Relaxed structures from a DFT study of an O vacancy near the interface of amorphous Al2O3 on ZnO(11-20)

They can include metastable forms and reference structures, such as a clean host or a free molecule. Learned potentials proposed many of the starting structures, and made any amorphous part.

A periodic cell (Al50O138Zn64, charge +2), relaxed in r2SCAN:
252
Lattice="11.2082 0 0 0 10.4233 0 0 0 24.4161" pbc="T T T"
Zn 7.577 2.626 0.235
O 7.629 4.657 0.39
O 3.893 7.154 0.535
O 9.634 1.707 0.591
Zn 3.772 5.157 0.633
O 7.529 10.072 0.624
Zn 1.813 2.594 0.749
O 1.803 4.61 0.695
Zn 1.958 7.924 0.763
O 1.96 9.819 0.802
Zn 9.497 10.195 0.777
O 3.749 2.085 0.856
Zn 7.586 8 0.903
Zn 3.703 0.079 0.958
O 9.392 7.25 0.988
Zn 9.308 5.226 1.105
O 6.742 2.136 2.143
Zn 6.67 5.176 2.074
O 4.765 4.649 2.239
Zn 6.69 0.175 2.332
Zn 10.35 2.486 2.277
Zn 4.804 7.804 2.271
O 4.867 9.797 2.334
O 1.037 1.963 2.378
Zn 4.873 2.683 2.389
O 10.417 4.477 2.446
O 1.117 7.153 2.407
O 6.647 7.154 2.354
O 10.396 9.759 2.442
Zn 1.039 10.397 2.378
Zn 1.042 5.198 2.473
Zn 10.491 7.813 2.532
Zn 7.618 2.635 3.844
O 7.582 4.607 3.796
O 3.921 1.956 3.935
O 9.465 1.952 3.94
Zn 3.913 5.219 3.932
O 3.907 7.192 3.908
O 7.599 9.777 3.874
Zn 2.043 2.562 3.97
O 2.058 4.542 3.984
O 9.471 7.132 4.049
Zn 2.047 7.816 4.016
Zn 7.607 7.785 3.955
O 2.039 9.785 3.981
Zn 3.905 10.395 3.971
Zn 9.455 10.404 4.033
Zn 9.452 5.159 4.06
O 6.725 1.954 5.482
Zn 10.45 2.553 5.544
O 4.841 4.555 5.532
Zn 6.709 5.18 5.478
Zn 6.711 10.395 5.529
O 1.112 1.939 5.586
Zn 4.856 2.578 5.557
O 10.458 4.527 5.606
Zn 1.116 5.161 5.615
O 1.113 7.14 5.613
O 6.701 7.152 5.575
Zn 4.843 7.783 5.552
Zn 10.454 7.772 5.628
O 10.449 9.747 5.59
O 4.853 9.758 5.557
Zn 1.101 10.385 5.597
Zn 7.672 2.55 7.107
O 7.659 4.527 7.086
O 7.666 9.737 7.117
O 3.934 1.931 7.165
O 9.536 1.918 7.176
Zn 2.065 2.555 7.195
O 2.063 4.531 7.218
Zn 9.53 5.138 7.238
Zn 3.927 5.164 7.171
O 3.928 7.139 7.178
O 9.52 7.114 7.222
Zn 2.063 7.763 7.224
Zn 7.66 7.76 7.177
O 2.062 9.738 7.185
Zn 3.922 10.375 7.172
Zn 9.526 10.365 7.214
Zn 6.742 5.143 8.71
Zn 6.745 10.356 8.737
O 1.163 1.928 8.842
O 6.767 1.913 8.751
Zn 10.493 2.523 8.775
Zn 4.906 2.557 8.752
O 4.869 4.535 8.792
O 10.488 4.496 8.838
O 6.738 7.117 8.812
Zn 10.504 7.741 8.791
Zn 4.876 7.76 8.785
O 4.882 9.734 8.766
O 10.498 9.715 8.796
Zn 1.143 10.37 8.8
Zn 1.145 5.128 8.855
O 1.159 7.11 8.864
Zn 7.73 2.523 10.338
O 7.702 4.497 10.291
O 7.713 9.68 10.3
O 9.585 1.837 10.406
O 4.012 1.936 10.384
Zn 2.15 2.561 10.419
Zn 3.955 5.15 10.412
O 3.986 7.128 10.437
O 9.583 7.075 10.393
Zn 2.117 7.745 10.441
Zn 7.716 7.712 10.387
O 2.1 9.712 10.372
Zn 9.582 10.268 10.438
Zn 3.95 10.374 10.366
O 2.081 4.544 10.494
Zn 9.577 5.084 10.488
Zn 10.639 2.386 11.933
O 6.816 1.849 12.035
Zn 4.917 2.503 12.035
Zn 6.861 5.105 11.962
Zn 10.512 7.609 12.03
O 4.948 9.774 11.97
Zn 6.836 10.257 11.974
O 1.315 1.84 12.101
O 10.566 4.344 12.091
O 4.954 4.525 12.072
Zn 4.896 7.777 12.059
O 10.592 9.634 12.056
Zn 1.271 10.276 12.076
Zn 1.197 5.1 12.217
O 6.751 7.099 12.165
O 1.251 7.153 12.236
O 8.025 4.126 13.125
O 9.223 6.483 13.115
O 8.096 9.344 13.126
O 2.673 9.448 13.218
O 9.327 1.508 13.422
O 3.743 1.665 13.376
Al 7.782 2.443 13.427
O 2.517 4.237 13.431
O 3.798 6.808 13.448
Al 7.904 7.606 13.453
Al 2.176 2.464 13.638
Al 9.674 4.824 13.642
Al 4.087 5.044 13.565
Al 2.319 7.779 13.568
Al 9.716 10.007 13.649
Al 4.157 10.372 13.551
O 0.645 2.903 14.419
O 0.173 5.548 14.424
O 11.147 0.306 14.535
O 9.99 8.405 14.524
O 5.484 10.021 14.582
Al 10.451 1.971 14.836
O 6.883 2.002 14.881
O 4.938 4.32 14.921
O 9.517 3.661 15.066
Al 11.102 7.132 15.087
O 1.369 8.129 15.061
O 7.535 7.441 15.216
Al 6.788 0.279 15.444
Al 1.263 4.378 15.424
Al 1.057 9.882 15.618
O 2.473 0.421 15.726
O 8.544 10.172 15.669
O 2.694 5.65 15.916
O 2.49 3.098 15.99
Al 6.222 3.258 15.985
Al 8.883 8.324 15.961
Al 3.807 4.201 16.341
O 6.984 4.874 16.287
Al 6.503 6.572 16.394
O 5.159 7.741 16.42
O 10.125 1.805 16.617
O 10.116 7.005 16.55
Al 9.82 3.548 16.805
Al 3.174 1.563 16.895
O 4.736 2.71 16.933
O 0.199 4.417 16.917
Al 3.673 6.786 16.91
O 11.066 9.64 17.028
O 6.395 0.129 17.154
Al 9.55 0.218 17.186
O 7.434 2.792 17.416
O 4.615 5.394 17.536
Al 5.002 9.187 17.635
O 8.823 8.774 17.765
O 3.955 0.138 17.911
O 1.016 7.124 17.88
Al 10.661 8.123 17.918
Al 7.444 4.662 18.015
O 7.217 6.567 18.051
Al 11.13 5.705 18.168
O 3.551 7.978 18.185
Al 7.082 1.309 18.297
O 9.261 4.513 18.253
O 2.138 1.639 18.445
O 8.758 0.669 18.766
O 2.756 4.211 18.882
Al 7.588 8.056 18.907
Al 4.487 4.544 19.097
Al 2.075 7.83 19.101
O 6.083 9.042 19.143
Al 2.773 0.158 19.222
Al 1.346 3.027 19.187
O 10.166 6.99 19.204
O 6.249 4.181 19.29
O 10.859 2.392 19.52
O 1.52 9.413 19.486
O 0.414 4.7 19.567
Al 9.961 3.993 19.92
O 6.318 1.47 19.956
Al 9.577 1.411 20.165
O 8.578 2.848 20.315
O 2.14 6.714 20.41
Al 5.702 10.244 20.449
Al 6.905 3.155 20.602
Al 2.264 4.872 20.643
O 8.023 7.789 20.577
O 3.923 10.313 20.675
O 4.148 4.799 20.822
O 1.848 3.034 20.918
Al 9.595 6.951 20.889
O 9.455 5.188 21.138
O 11.024 7.941 21.653
O 10.053 0.786 21.806
O 6.832 4.359 21.915
O 6.598 9.671 21.869
O 1.401 0.129 22.132
Al 1.577 7.168 22.059
Al 1.722 1.931 22.215
Al 5.241 5.094 22.156
O 5.45 6.845 22.197
Al 7.061 7.827 22.168
Al 11.031 9.715 22.23
O 1.694 5.343 22.308
Al 3.175 10.09 22.345
O 2.927 8.258 22.552
O 3.354 1.549 22.727
Al 8.59 4.842 22.762
O 8.59 6.908 22.765
O 8.829 3.099 22.977
Al 10.115 2.051 23.331
Al 4.558 7.912 23.448
O 0.625 2.545 23.46
O 4.566 4.173 23.528
O 6.12 1.577 23.648
O 4.503 9.788 23.617
Al 6.329 10.172 23.633
Al 4.553 2.398 23.701
O 10.238 5.285 23.737
O 10.228 9.196 23.7
Al 0.792 5.193 23.773
Al 10.137 7.366 23.762
O 6.386 8.247 23.849
O 0.782 7.049 23.861

A periodic cell (Al50O138Zn64), relaxed in r2SCAN:
252
Lattice="11.2082 0 0 0 10.4233 0 0 0 24.4161" pbc="T T T"
Zn 7.543 2.697 0.244
O 3.929 7.171 0.516
O 9.648 1.738 0.558
Zn 3.814 5.168 0.615
O 7.556 10.064 0.593
Zn 9.551 10.201 0.589
O 1.845 4.621 0.739
O 7.554 4.609 0.682
O 3.768 2.097 0.84
Zn 1.836 2.613 0.759
O 9.463 7.301 0.848
Zn 1.988 7.933 0.784
Zn 7.624 7.949 0.822
O 1.989 9.832 0.813
Zn 3.736 0.09 0.938
Zn 9.301 5.266 0.944
O 6.717 2.096 2.189
Zn 10.328 2.525 2.235
Zn 6.636 5.206 2.238
Zn 6.726 0.141 2.305
O 4.723 4.66 2.279
Zn 4.822 7.815 2.256
O 4.873 9.805 2.335
O 10.376 9.785 2.344
O 1.025 1.982 2.377
Zn 4.874 2.692 2.391
O 10.399 4.524 2.367
O 1.121 7.183 2.434
O 6.677 7.205 2.353
Zn 10.479 7.829 2.44
Zn 1.026 10.416 2.361
Zn 1.028 5.228 2.468
O 3.9 1.974 3.942
O 9.472 1.971 3.921
Zn 7.61 2.631 3.854
O 7.58 4.604 3.907
O 3.908 7.214 3.906
O 7.609 9.795 3.896
Zn 2.019 2.577 3.974
O 2.021 4.558 4.001
Zn 3.871 5.236 3.953
Zn 9.455 5.173 3.998
O 9.486 7.156 4.001
Zn 2.043 7.842 4.03
Zn 7.618 7.809 3.966
O 2.024 9.813 3.984
Zn 3.901 10.412 3.958
Zn 9.474 10.416 3.969
O 6.713 1.962 5.508
Zn 10.428 2.566 5.543
O 4.818 4.571 5.549
Zn 6.69 5.195 5.545
Zn 6.711 10.403 5.545
O 1.094 1.955 5.599
Zn 4.844 2.589 5.56
O 10.43 4.545 5.587
Zn 1.085 5.179 5.625
O 1.101 7.16 5.625
O 6.702 7.173 5.592
Zn 4.838 7.799 5.553
Zn 10.436 7.784 5.605
O 4.843 9.774 5.556
O 10.425 9.765 5.578
Zn 1.083 10.4 5.604
Zn 7.661 2.55 7.133
O 7.644 4.529 7.136
O 7.651 9.745 7.147
O 3.918 1.94 7.17
O 9.53 1.92 7.184
Zn 2.045 2.56 7.218
O 2.037 4.539 7.223
Zn 9.515 5.145 7.231
Zn 3.9 5.171 7.186
O 3.914 7.15 7.175
O 9.514 7.127 7.217
Zn 2.043 7.773 7.245
Zn 7.649 7.769 7.211
O 2.037 9.751 7.202
Zn 3.905 10.383 7.171
Zn 9.518 10.363 7.233
O 6.755 1.9 8.769
Zn 4.892 2.547 8.77
Zn 10.476 2.507 8.807
O 4.848 4.528 8.794
O 10.459 4.487 8.832
Zn 6.72 5.144 8.753
O 6.73 7.122 8.849
Zn 10.471 7.739 8.819
Zn 4.862 7.761 8.792
O 4.864 9.734 8.76
O 10.457 9.716 8.847
Zn 6.739 10.341 8.792
Zn 1.107 10.367 8.829
O 1.151 1.925 8.861
Zn 1.115 5.123 8.867
O 1.132 7.109 8.872
O 7.679 4.471 10.311
O 9.593 1.813 10.438
O 3.989 1.923 10.388
Zn 7.734 2.49 10.36
Zn 3.918 5.124 10.418
O 3.954 7.105 10.414
O 9.562 7.053 10.42
O 2.049 9.7 10.401
O 7.706 9.666 10.354
Zn 3.901 10.362 10.357
Zn 2.117 2.53 10.483
O 2.046 4.521 10.486
Zn 9.554 5.059 10.497
Zn 2.085 7.735 10.469
Zn 7.697 7.699 10.461
Zn 9.582 10.239 10.558
O 4.934 9.722 11.905
O 6.803 1.815 12.026
Zn 10.641 2.352 12.012
Zn 6.82 5.068 11.988
Zn 4.877 7.731 12.046
O 1.315 1.776 12.143
Zn 4.898 2.477 12.056
O 10.536 4.331 12.081
O 4.917 4.499 12.059
Zn 10.469 7.595 12.082
Zn 6.824 10.207 12.06
Zn 1.165 5.08 12.223
O 1.225 7.141 12.24
O 6.729 7.05 12.222
O 10.535 9.581 12.211
Zn 1.207 10.226 12.151
O 8.02 4.113 13.123
O 9.221 6.49 13.19
O 8.085 9.239 13.171
O 2.678 9.397 13.204
O 9.316 1.522 13.417
O 3.745 1.596 13.373
Al 7.765 2.429 13.416
O 2.487 4.16 13.369
O 3.765 6.769 13.395
Al 4.167 10.31 13.492
Al 4.026 5.011 13.563
Al 7.85 7.54 13.571
Al 2.299 7.747 13.588
Al 2.191 2.395 13.75
Al 9.667 4.81 13.651
Al 9.596 9.926 13.91
O 0.579 2.864 14.369
O 0.212 5.534 14.362
O 5.551 9.969 14.446
O 11.099 0.249 14.63
O 6.798 1.996 14.815
O 4.929 4.226 14.843
O 9.937 8.321 14.837
Al 10.397 1.938 14.857
O 9.524 3.703 15.091
O 1.369 8.114 15.098
Al 11.151 7.063 15.165
Al 1.276 4.337 15.323
O 7.506 7.307 15.32
Al 6.795 0.263 15.38
O 8.556 10.38 15.51
O 2.427 0.359 15.74
O 2.729 5.547 15.712
Al 0.986 9.85 15.748
O 2.527 2.987 15.773
Al 6.173 3.219 15.947
Al 3.792 4.161 16.245
O 6.871 4.854 16.257
O 4.965 7.721 16.327
Al 8.959 7.787 16.268
Al 6.285 6.521 16.427
O 10.12 1.812 16.622
O 10.287 6.645 16.646
Al 9.963 3.572 16.801
Al 3.171 1.516 16.855
O 4.667 2.694 16.924
O 0.363 4.356 16.907
Al 3.425 6.754 16.978
O 6.335 0.085 17.065
Al 9.451 0.16 17.093
O 11.088 9.731 17.25
O 7.293 2.749 17.363
O 4.553 5.39 17.459
Al 5.015 9.136 17.62
O 1.717 6.831 17.725
O 8.657 8.797 17.653
O 3.948 0.094 17.866
Al 7.42 4.586 17.922
Al 0.168 5.947 17.993
O 7.183 6.579 18.007
Al 7.018 1.264 18.232
O 9.19 4.461 18.153
O 2.156 1.637 18.431
O 3.852 7.917 18.402
O 8.673 0.71 18.652
O 2.769 4.197 18.865
Al 7.568 8.09 18.867
Al 4.496 4.524 19.035
Al 11.065 9.168 19.004
Al 1.32 3.09 19.081
O 10.685 7.376 19.138
Al 2.325 7.694 19.138
O 6.128 9.11 19.144
Al 2.84 0.182 19.204
O 6.249 4.184 19.235
O 10.858 2.433 19.347
O 1.637 9.299 19.338
O 0.384 4.8 19.428
Al 9.962 3.997 19.747
O 6.288 1.486 19.922
Al 9.671 1.317 20.057
O 8.635 2.817 20.289
Al 5.724 10.266 20.447
Al 6.958 3.15 20.519
O 2.176 6.68 20.489
O 8.141 7.75 20.497
Al 9.793 6.99 20.636
Al 2.302 4.84 20.66
O 3.924 10.328 20.664
O 4.175 4.758 20.783
O 1.76 3.063 20.862
O 9.461 5.264 20.913
O 6.865 4.392 21.813
O 11.028 7.646 21.777
O 6.636 9.661 21.84
O 10.095 1.115 21.883
Al 10.878 9.883 21.899
O 1.376 0.17 22.015
Al 5.271 5.095 22.105
O 5.448 6.855 22.146
Al 1.606 7.117 22.143
Al 7.092 7.797 22.117
Al 1.659 1.974 22.183
Al 3.138 10.124 22.336
O 1.809 5.294 22.364
Al 8.641 4.952 22.512
O 2.929 8.289 22.542
O 3.304 1.589 22.714
O 8.465 6.807 22.795
O 8.797 3.291 23.065
Al 10.105 2.224 23.325
Al 4.571 7.934 23.413
O 10.164 9.239 23.43
O 0.652 2.7 23.475
O 4.613 4.183 23.502
O 6.125 1.585 23.631
O 10.289 5.337 23.603
Al 10.207 7.381 23.56
O 4.51 9.824 23.58
Al 6.354 10.173 23.608
Al 4.553 2.406 23.671
Al 0.832 5.139 23.782
O 6.379 8.258 23.814
O 0.867 7.016 23.922

A periodic cell (Al50O138Zn64, charge +2), relaxed in r2SCAN:
252
Lattice="11.2082 0 0 0 10.4233 0 0 0 24.4161" pbc="T T T"
Zn 7.519 2.698 0.242
O 9.774 1.697 0.495
O 3.907 7.177 0.537
O 7.58 10.065 0.559
Zn 9.541 10.199 0.644
O 7.503 4.615 0.654
Zn 3.796 5.145 0.664
O 1.836 9.668 0.693
O 3.723 2.03 0.782
Zn 1.841 2.66 0.846
O 1.845 4.622 0.785
Zn 7.63 7.901 0.816
Zn 3.625 0.046 0.881
O 9.422 7.194 0.911
Zn 9.268 5.18 1.007
Zn 2.009 7.627 0.958
O 6.713 2.071 2.153
Zn 10.327 2.454 2.225
Zn 6.617 5.187 2.244
O 4.797 9.803 2.248
Zn 6.702 0.117 2.271
O 4.709 4.615 2.292
O 6.657 7.191 2.346
Zn 4.835 7.823 2.336
O 1.041 1.891 2.381
Zn 4.865 2.647 2.367
O 10.383 4.444 2.4
O 10.349 9.742 2.402
Zn 0.972 10.346 2.402
Zn 0.982 5.165 2.525
O 1.069 7.128 2.548
Zn 10.422 7.791 2.473
Zn 7.601 2.605 3.84
O 3.904 1.947 3.918
O 9.461 1.936 3.908
O 7.561 4.576 3.893
O 3.893 7.179 3.918
O 2.034 9.771 3.942
O 7.563 9.768 3.858
Zn 2.022 2.536 3.995
O 2.016 4.51 4.023
Zn 9.436 5.13 4.03
Zn 3.861 5.195 3.974
O 9.458 7.11 4.033
Zn 7.607 7.78 3.972
Zn 3.904 10.398 3.952
Zn 9.427 10.388 4.006
Zn 2.04 7.805 4.116
O 6.713 1.94 5.489
Zn 10.426 2.537 5.532
Zn 6.689 5.171 5.547
O 4.834 9.747 5.532
Zn 6.699 10.386 5.532
O 1.092 1.915 5.597
Zn 4.848 2.571 5.551
O 4.817 4.547 5.554
O 10.429 4.511 5.597
O 6.692 7.148 5.588
Zn 4.837 7.772 5.575
Zn 10.426 7.752 5.62
O 10.429 9.732 5.564
Zn 1.082 10.366 5.592
Zn 1.08 5.144 5.654
O 1.089 7.124 5.669
Zn 7.665 2.537 7.117
O 7.65 4.513 7.128
O 7.655 9.73 7.115
O 3.924 1.922 7.154
O 9.531 1.904 7.173
Zn 2.052 2.539 7.214
O 2.046 4.514 7.237
Zn 9.518 5.126 7.244
Zn 3.904 5.154 7.194
O 3.916 7.132 7.186
O 9.509 7.105 7.226
Zn 7.652 7.754 7.201
O 2.051 9.732 7.174
Zn 3.914 10.368 7.166
Zn 9.521 10.35 7.212
Zn 2.051 7.757 7.271
Zn 4.902 2.548 8.748
Zn 6.734 5.14 8.747
O 6.765 1.903 8.759
Zn 10.487 2.51 8.784
O 4.863 4.526 8.795
O 10.474 4.485 8.842
O 6.736 7.116 8.837
Zn 10.488 7.734 8.804
Zn 4.875 7.759 8.793
O 4.876 9.732 8.754
O 10.488 9.71 8.798
Zn 6.745 10.347 8.753
Zn 1.133 10.366 8.805
O 1.16 1.921 8.861
Zn 1.129 5.116 8.878
O 1.144 7.099 8.889
Zn 7.742 2.516 10.343
O 7.703 4.49 10.311
O 7.721 9.677 10.309
O 9.6 1.834 10.424
O 4.004 1.928 10.368
Zn 3.941 5.15 10.409
O 3.976 7.13 10.429
O 9.583 7.068 10.408
Zn 7.721 7.71 10.423
O 2.088 9.711 10.375
Zn 3.942 10.369 10.365
Zn 2.141 2.546 10.464
O 2.073 4.535 10.501
Zn 9.577 5.077 10.503
Zn 2.105 7.747 10.463
Zn 9.592 10.263 10.467
O 6.817 1.852 12.028
Zn 10.659 2.387 11.964
Zn 4.919 2.511 12.01
O 4.95 4.527 12.047
Zn 6.857 5.112 11.978
Zn 4.91 7.784 12.04
O 4.966 9.777 11.951
Zn 6.853 10.256 11.992
O 1.333 1.835 12.149
O 10.561 4.353 12.107
Zn 10.502 7.611 12.057
O 10.575 9.624 12.093
Zn 1.252 10.284 12.087
Zn 1.197 5.092 12.226
O 6.751 7.099 12.199
O 1.254 7.16 12.254
O 8.021 4.144 13.143
O 9.215 6.502 13.135
O 8.103 9.322 13.141
O 2.701 9.462 13.193
O 9.308 1.533 13.423
O 3.785 1.682 13.362
Al 7.769 2.461 13.418
O 2.509 4.235 13.436
O 3.819 6.809 13.411
Al 4.082 5.045 13.54
Al 7.894 7.603 13.508
Al 2.362 7.793 13.549
Al 4.187 10.39 13.535
Al 9.669 4.847 13.659
Al 9.685 10 13.718
Al 2.211 2.436 13.752
O 0.625 2.923 14.419
O 0.18 5.584 14.425
O 11.151 0.34 14.482
O 10.048 8.387 14.596
O 5.531 10.044 14.553
Al 10.423 2 14.826
O 6.891 2.029 14.884
O 4.955 4.323 14.879
O 9.527 3.714 15.096
Al 0.001 7.165 15.116
O 1.46 8.183 15.072
O 7.598 7.453 15.292
Al 6.84 0.294 15.424
Al 1.278 4.403 15.366
Al 1.097 9.96 15.518
O 2.487 0.552 15.559
O 8.601 10.187 15.607
O 2.694 5.677 15.842
O 2.544 3.122 15.873
Al 6.236 3.298 15.977
Al 8.998 8.271 16.069
Al 3.824 4.272 16.285
O 6.916 4.945 16.287
Al 6.436 6.645 16.407
O 5.066 7.791 16.37
O 10.101 1.803 16.59
O 10.424 7.075 16.696
Al 3.202 1.621 16.805
Al 9.874 3.554 16.829
O 4.732 2.78 16.946
O 0.281 4.405 16.921
Al 3.526 6.849 16.971
O 11.168 9.746 16.982
O 6.418 0.198 17.134
Al 9.542 0.202 17.19
O 7.453 2.859 17.404
O 4.55 5.466 17.517
Al 5.059 9.222 17.602
O 8.793 8.875 17.731
O 3.904 0.119 17.756
O 1.448 7.051 17.865
Al 7.449 4.742 17.977
Al 11.2 5.853 18.032
O 7.207 6.658 18.045
O 9.268 4.671 18.15
Al 0.118 8.381 18.089
Al 7.134 1.368 18.287
O 2.107 1.654 18.343
O 3.782 8 18.361
O 8.782 0.728 18.779
O 2.738 4.229 18.834
Al 7.637 8.154 18.884
Al 2.716 0.145 19.046
Al 1.296 3.101 19.03
Al 4.473 4.542 19.038
O 6.135 9.134 19.124
O 10.789 2.545 19.23
O 6.235 4.254 19.231
O 10.49 7.255 19.181
Al 2.343 7.756 19.249
O 1.461 9.292 19.213
O 0.41 4.842 19.507
Al 9.951 4.11 19.777
O 6.298 1.533 19.932
Al 9.634 1.56 20.136
O 8.56 2.973 20.213
Al 5.703 10.302 20.4
Al 6.892 3.238 20.536
O 3.851 10.295 20.541
Al 2.243 4.834 20.62
O 2.25 6.71 20.567
O 8.094 7.816 20.556
Al 9.707 6.997 20.735
O 1.722 3.036 20.795
O 4.133 4.742 20.785
O 9.368 5.275 20.977
O 10.188 1.299 21.756
O 6.553 9.683 21.835
O 6.787 4.442 21.852
O 10.933 7.424 21.898
Al 5.186 5.132 22.123
Al 7.048 7.824 22.123
Al 1.689 2.131 22.232
O 5.318 6.915 22.184
Al 1.466 7.012 22.156
Al 3.208 10.307 22.23
O 1.747 5.218 22.338
O 1.47 0.378 22.452
O 3.445 1.749 22.528
Al 8.562 4.946 22.587
O 2.414 8.523 22.63
O 8.38 6.816 22.859
O 8.713 3.25 23.079
Al 10.094 2.227 23.236
O 0.652 2.926 23.484
O 4.591 4.228 23.545
Al 4.618 7.948 23.515
Al 1.003 9.463 23.502
O 4.429 9.793 23.503
O 10.228 5.279 23.649
Al 10.217 7.25 23.64
Al 6.355 10.199 23.599
O 6.102 1.575 23.654
Al 4.573 2.454 23.66
Al 0.778 4.921 23.759
O 6.358 8.298 23.843
O 10.545 9.095 23.823
O 0.883 6.878 23.998
